Calculated properties

With PBEsol ΔSCF on HSE06 geometries, we obtain for an O atom (bonded to 2 Si at 1.62 to 1.66 Å with an angle of 135°; 3.5 Å from the defect's centre; 0.5 Å into the amorphous SiO2 from the interface) at a Si dangling bond (backed by three Si, a centre of the Pb family) (charge -1; 0.7 Å into the Si from the interface) in a stack of SiO$_2$/Si(111) (remark: atoms' shifts narrowly missed their lab check; one small model of the interface) a core-level O 1s binding-energy shift (relative to the same atom without the defect) of -0.42 eV, an initial-state part of the O 1s shift (relative to the same atom without the defect) of -0.39 eV and a final-state (screening) part of the O 1s shift (relative to the same atom without the defect) of -0.03 eV.
With HSE06 ΔSCF, we obtain for an O atom (bonded to 1 Ga at 1.83 Å, 1 Zn at 1.84 Å and 1 In at 2.16 Å; 3.7 Å from the defect's centre; 1.8 Å into the amorphous In3GaZn2O8 from the interface) at an In vacancy with added H (charge 0; 1.7 Å into the amorphous In3GaZn2O8 from the interface) in a stack of amorphous Al2O3 on amorphous In3GaZn2O8 (remark: atoms' shifts narrowly missed their lab check; one small model of the interface) a core-level O 1s binding-energy shift (relative to the mean line inside the amorphous In3GaZn2O8 without the defect) of -0.70 eV.
Calculations on lanthanum at the zirconium position neighboring titanium at the hafnium position (LaZr–TiHf) in HfZrO$_4$ (Pc) (polar orthorhombic phase, Hf and Zr in alternate (001) planes, charge -1, atom: O with 2 Hf at 2.10 to 2.23 Å, 1 Zr at 2.17 Å and 1 La at 2.44 Å, 2.4 Å from the defect) with HSE06 ΔSCF on r²SCAN geometries (remark: such values missed their lab check) yield a core-level O 1s binding-energy shift (relative to the same site in the perfect crystal) of -0.47 eV and a core-level O 1s binding-energy shift (relative to the mean over O's sites in the perfect crystal) of -0.24 eV.
Calculations on an O atom (bonded to 1 Si at 1.60 Å and 1 Hf at 2.06 Å with an angle of 103°; 2.6 Å from the defect's centre; 0.9 Å into the amorphous SiO2 from the interface) at interstitial H (charge -1; 1.1 Å into the orthorhombic HfO2 from the interface) in a stack of o-phase HfO$_2$(100) on an amorphous SiO$_2$ layer with r²SCAN ΔSCF on HSE06 geometries (remark: atoms' shifts narrowly missed their lab check; one small model of the interface) yield a core-level O 1s binding-energy shift (relative to the same atom without the defect) of -0.25 eV.
Calculations on an O atom (of a hydroxyl; neighbours Ga at 1.89 Å (which has 5 O), Ga at 2.05 Å (5 O); H at 1.001 Å; 1.0 Å from the defect) at interstitial H (charge +1; as a hydroxyl; nearest metals Ga at 2.4 Å, Ga at 2.4 Å, Zn at 2.6 Å, Zn at 2.7 Å and In at 2.8 Å) in amorphous In-Ga-Zn oxide (In:Ga:Zn = 1:2:1) with LAK ΔSCF on r²SCAN geometries (remark: a learned potential made the glass; without the cell's charged background, about 0.2 eV higher per unit of positive charge) yield a core-level O 1s binding-energy shift (relative to its element's mean in the defect-free film) of 1.35 eV.
Calculations on an O atom (bonded to C, and to Si of the surface; one of 2 alike) of intact adsorbed Mo(CO)6 on bare β-Si3N4(0001) (coverage 0.67 per nm²) with r²SCAN ΔSCF on r²SCAN+rVV10 geometries (remark: not checked against measurements; the surface is metastable, as it has a lower form; at best metastable, as a reacted form is lower) yield a core-level O 1s binding-energy shift (relative to O bonded to C in gaseous hexacarbonylmolybdenum) of -1.74 eV, an initial-state part of the O 1s shift (relative to O bonded to C in gaseous hexacarbonylmolybdenum) of -0.84 eV and a final-state (screening) part of the O 1s shift (relative to O bonded to C in gaseous hexacarbonylmolybdenum) of -0.90 eV.
With r²SCAN ΔSCF, we obtain for Au on Zr's site in monoclinic ZrO2 (P21/c) (charge -1, atom: O with 1 Au at 1.96 Å and 2 Zr at 2.05 to 2.22 Å, 2.0 Å from the defect) (remark: such values missed their lab check) a core-level O 1s binding-energy shift (relative to the same site in the perfect crystal) of 0.17 eV, a core-level O 1s binding-energy shift (relative to the mean over O's sites in the perfect crystal) of -0.05 eV, an initial-state part of the O 1s shift (relative to the same site in the perfect crystal) of 0.48 eV and a final-state (screening) part of the O 1s shift (relative to the same site in the perfect crystal) of -0.31 eV.
With r²SCAN ΔSCF on HSE06 geometries, we obtain for an O atom (bonded to 2 Al at 1.82 to 1.88 Å and 1 Ge at 1.86 Å; 2.0 Å from the defect's centre; 1.7 Å into the amorphous Al2O3 from the interface) at a Ge dangling bond (backed by three Ge) with added F (charge 0; 0.1 Å into the amorphous Al2O3 from the interface) in a stack of Al$_2$O$_3$/Ge(001) (remark: atoms' shifts narrowly missed their lab check; one small model of the interface; includes a wider rearrangement of the stack) a core-level O 1s binding-energy shift (relative to the same atom without the defect) of 1.84 eV.
Calculations on an O atom (bonded to 1 H at 0.98 Å and 2 Al at 1.82 to 1.91 Å; bonded to the added H; 1.8 Å into the amorphous Al2O3 from the interface) at an O vacancy with added 2 H (charge +4; 1.6 Å into the amorphous Al2O3 from the interface) in a stack of a-Al$_2$O$_3$/a-InGaZn$_4$O$_7$ stack with PBEsol ΔSCF on HSE06 geometries (remark: atoms' shifts narrowly missed their lab check; one small model of the interface; includes a wider rearrangement of the stack; atoms move off their sites; the passivant doesn't stay bonded at the defect) yield a core-level O 1s binding-energy shift (relative to the mean line inside the amorphous Al2O3 without the defect) of 2.92 eV, an initial-state part of the O 1s shift (relative to the mean line inside the amorphous Al2O3 without the defect) of 2.71 eV and a final-state (screening) part of the O 1s shift (relative to the mean line inside the amorphous Al2O3 without the defect) of 0.21 eV.
With PBEsol ΔSCF on HSE06 geometries, we obtain for an O atom (bonded to 1 Ga at 1.84 Å, 1 Zn at 2.16 Å and 2 In at 2.22 to 2.44 Å; 2.8 Å from the defect's centre; 3.8 Å into the amorphous InGaZnO4 from the interface) at interstitial O (charge -2; 3.6 Å into the amorphous InGaZnO4 from the interface) in a stack of a-SiO$_2$/a-InGaZnO$_4$ stack (remark: atoms' shifts narrowly missed their lab check; one small model of the interface; includes a wider rearrangement of the stack) a core-level O 1s binding-energy shift (relative to the same atom without the defect) of -0.37 eV, an initial-state part of the O 1s shift (relative to the same atom without the defect) of -0.30 eV and a final-state (screening) part of the O 1s shift (relative to the same atom without the defect) of -0.07 eV.
With HSE06 ΔSCF on r²SCAN geometries, we obtain for an O atom (neighbours Ga at 1.84 Å (which has 4 O), Zn at 1.87 Å (4 O), In at 2.19 Å (6 O); 2.65 Å from the defect) at an O vacancy (charge +2; the missing O was bonded to 2 In and 1 Zn; nearest metals In at 2.3 Å, In at 2.5 Å, Zn at 2.8 Å, Ga at 2.9 Å and Ga at 3.0 Å) in a-In–Ga–Zn–O with cation ratio In:Ga:Zn = 2:1:3 (remark: not checked against measurements; a learned potential made the glass; without the cell's charged background, about 0.2 eV higher per unit of positive charge) a core-level O 1s binding-energy shift (relative to its element's mean in the defect-free film) of 0.35 eV.
Calculations on an O atom (neighbours Ga at 1.85 Å (which has 4 O), Ga at 1.87 Å (4 O), In at 2.19 Å (6 O)) in amorphous indium-gallium oxide (1:5 In:Ga) (defect-free quenched configuration #5) with r²SCAN ΔSCF (remark: not checked against measurements; a learned potential made the glass) yield a core-level O 1s binding-energy shift (relative to its element's mean in the defect-free film) of 0.12 eV.
Calculations on an O atom (neighbours Ga at 1.86 Å (which has 4 O), Zn at 1.99 Å (4 O), Zn at 2.02 Å (3 O), Zn at 2.03 Å (5 O); 2.54 Å from the defect) at an O vacancy holding one H (charge +1; as H on metal; the missing O was bonded to 1 In, 1 Ga and 2 Zn; nearest metals Zn at 1.9 Å, Zn at 2.0 Å, Ga at 2.4 Å, In at 2.4 Å and Zn at 2.9 Å) in a-In–Ga–Zn–O with cation ratio In:Ga:Zn = 1:3:6 with LAK ΔSCF on r²SCAN geometries (remark: not checked against measurements; a learned potential made the glass; without the cell's charged background, about 0.2 eV higher per unit of positive charge) yield a core-level O 1s binding-energy shift (relative to its element's mean in the defect-free film) of 0.71 eV.
Calculations on an O atom (neighbours Ga at 1.87 Å (which has 5 O), In at 2.15 Å (6 O), Ga at 2.17 Å (5 O), In at 2.23 Å (5 O); 2.48 Å from the defect) at interstitial H (charge -1; as H on metal; nearest metals In at 1.8 Å, In at 2.0 Å, Ga at 2.7 Å, Ga at 2.9 Å and Ga at 3.0 Å) in amorphous In-Ga oxide (In:Ga = 1:2) with LAK ΔSCF on r²SCAN geometries (remark: not checked against measurements; a learned potential made the glass; usually not the lowest form at this charge; without the cell's charged background, about 0.2 eV higher per unit of positive charge) yield a core-level O 1s binding-energy shift (relative to its element's mean in the defect-free film) of -1.02 eV.
With HSE06 ΔSCF on r²SCAN geometries, we obtain for an O atom (neighbours Zn at 1.89 Å (which has 3 O), Zn at 1.94 Å (4 O), Zn at 1.98 Å (4 O), Zn at 2.00 Å (4 O); 3.04 Å from the defect) at an O vacancy (charge +2; the missing O was bonded to 1 In and 3 Zn; nearest metals Zn at 2.4 Å, Zn at 2.5 Å, Zn at 2.7 Å, Zn at 3.1 Å and In at 3.1 Å) in amorphous indium-zinc oxide (1:5 In:Zn) (remark: not checked against measurements; a learned potential made the glass; includes a lasting rearrangement of the glass; without the cell's charged background, about 0.2 eV higher per unit of positive charge) a core-level O 1s binding-energy shift (relative to its element's mean in the defect-free film) of 0.50 eV.
With PBEsol ΔSCF on r²SCAN geometries, we obtain for an oxygen monovacancy neighboring an interstitial hydrogen atom (V$_\text{O}$–H$_\text{i}$) in tetragonal SnO (charge +1, atom: O with 4 Sn at 2.19 to 2.29 Å, 2.6 Å from the defect) (remark: such values missed their lab check; the H fills the vacancy) a core-level O 1s binding-energy shift (relative to the perfect crystal) of 0.22 eV.